{"compound": "the reaction cyclo[C(CH2CH3)CCHCHCH]* → cyclo[C(CHCH3)CCHCHCH]* + H* on Ru(10-15)", "method": "optB88-vdW//rev-vdW-DF2", "remark": "the same calculation in rev-vdW-DF2 missed its lab check", "reaction barrier measured from the adsorbed reactant [eV]": 0.51}
{"compound": "reaction Mo(cyclo[C(CHCH3)CHCHCHCHCH])(PhEt)* → Mo(PhEt)* + cyclo[C(CHCH3)CHCHCHCHCH]* on Mo(321)", "system": "PhEt: ethylbenzene", "method": "RPBE//rev-vdW-DF2", "remark": "close to its periodic image, so may depend on the cell's size; only an estimate, as no saddle converged", "reaction barrier measured from the adsorbed reactant [eV]": 1.77}